r²SCAN predicts that Sr<sub>2</sub>HfSnO<sub>6</sub> in Fm-3m (at a pressure of 6 GPa) has a directionally averaged hole effective mass (harmonic mean) of 1.161 m_0. r2SCAN+D3(BJ) predicts that CuBiTeCl2 in Cmcm has a directionally averaged hole effective mass (harmonic mean) of 1.122 m_0. GGA-PBEsol predicts that BaMg<sub>2</sub>Bi<sub>2</sub> in P-3m1 has a directionally averaged hole effective mass (harmonic mean) of 0.113 m_0. LDA predicts that CsPt<sub>2</sub>Se<sub>3</sub> in R-3m (under biaxial strain of +1% in the (10-10) plane) has a directionally averaged hole effective mass (harmonic mean) of 0.918 m_0, a strain energy of 0.912 meV/atom and a mean biaxial stress (tension positive) of 0.577 GPa. GGA-PBE gives PbB<sub>2</sub>SnO<sub>6</sub> in R-3 a directionally averaged hole effective mass (harmonic mean) of 1.868 m_0. GGA-PBE gives ordered Ga<sub>0.5</sub>Al<sub>0.5</sub>N in P3m1 a directionally averaged hole effective mass (harmonic mean) of 0.613 m_0. GGA-PBE gives TiMoN<sub>2</sub>O<sub>2</sub> in C2/m (under biaxial strain of +1% in the (010) plane) a directionally averaged hole effective mass (harmonic mean) of 1.913 m_0, a strain energy of 2.578 meV/atom and a mean biaxial stress (tension positive) of 3.164 GPa. GGA-PBEsol predicts that ordered Mg<sub>0.1</sub>Cd<sub>0.1</sub>Zn<sub>0.8</sub>Se in P3m1 has a directionally averaged hole effective mass (harmonic mean) of 0.416 m_0. GGA-PBEsol gives KSn<sub>2</sub>Cl<sub>5</sub> in I4/mcm a directionally averaged hole effective mass (harmonic mean) of 1.386 m_0. GGA-PBE gives an atomically thin sheet of AgBP<sub>2</sub>S<sub>6</sub> (+1.5% in-plane biaxial strain) a directionally averaged hole effective mass (harmonic mean) of 0.968 m_0, a strain energy of 2.921 meV/atom and a mean normal membrane stress (tension positive) of 0.893 N/m. PBE+D3(BJ) gives Zn<sub>3</sub>Bi<sub>2</sub>S<sub>2</sub>Cl<sub>8</sub> in C2/m a directionally averaged hole effective mass (harmonic mean) of 1.548 m_0. GGA-PBE gives ordered Sn<sub>0.5</sub>Ge<sub>0.5</sub>Se<sub>2</sub> in I-4 (under biaxial strain of -0.75% in the (001) plane) a directionally averaged hole effective mass (harmonic mean) of 0.485 m_0, a strain energy of 0.143 meV/atom and a mean biaxial stress (tension positive) of -0.074 GPa. PBE+D3(BJ) gives ordered In<sub>0.25</sub>Ga<sub>0.75</sub>Se<sub>0.75</sub>S<sub>0.25</sub> in P3m1 a directionally averaged hole effective mass (harmonic mean) of 0.244 m_0, a Voigt–Reuss–Hill shear modulus of 19.08 GPa, an isotropic Young's modulus in the Voigt–Reuss–Hill (VRH) scheme of 47.41 GPa, a C<sub>11</sub> of 86.88 GPa and a C<sub>12</sub> of 24.24 GPa. GGA-PBE gives ordered Hf<sub>0.75</sub>Zr<sub>0.25</sub>O<sub>2</sub> in P-4m2 (+1.6% biaxial strain in (110), no Poisson relaxation) (remark: doubtful) a directionally averaged hole effective mass (harmonic mean) of 1.220 m_0. GGA-PBEsol predicts that CaPbSn2O6 in P4/mmm (remark: doubtful) has a directionally averaged hole effective mass (harmonic mean) of 1.716 m_0. RPBE predicts that ScGaSb<sub>2</sub> in P3m1 has a directionally averaged hole effective mass (harmonic mean) of 0.167 m_0. GGA-PBE predicts that cubic SrZrO<sub>3</sub> in Pm-3m (remark: doubtful) has a directionally averaged hole effective mass (harmonic mean) of 1.295 m_0. LDA predicts that Ba<sub>3</sub>SrTa<sub>2</sub>O<sub>9</sub> in P-3m1 has a directionally averaged hole effective mass (harmonic mean) of 1.478 m_0. LDA predicts that CdPO<sub>3</sub> in R3 (remark: doubtful) has a directionally averaged hole effective mass (harmonic mean) of 5.069 m_0. GGA-PBEsol gives Ag<sub>4</sub>HfSe<sub>2</sub>S<sub>2</sub> in P-42<sub>1</sub>m (remark: doubtful) a directionally averaged hole effective mass (harmonic mean) of 1.634 m_0. LDA predicts that ordered MgGe<sub>0.5</sub>Si<sub>0.5</sub>O<sub>3</sub> in R3 has a directionally averaged hole effective mass (harmonic mean) of 2.173 m_0. LDA predicts that MgTiO3 in P4mm (remark: doubtful) has a directionally averaged hole effective mass (harmonic mean) of 1.532 m_0. GLLB-SC predicts that ordered Mg<sub>0.5</sub>Hg<sub>0.5</sub>In<sub>2</sub>S<sub>4</sub> in F-43m (+4.5% biaxial strain in (110), no Poisson relaxation) has a directionally averaged hole effective mass (harmonic mean) of 1.126 m_0. mBJ predicts that Cs<sub>2</sub>LiIrC<sub>6</sub>N<sub>6</sub> in Fm-3m (+3.6% biaxial strain in (001), no Poisson relaxation) (remark: doubtful) has a directionally averaged hole effective mass (harmonic mean) of 2.734 m_0.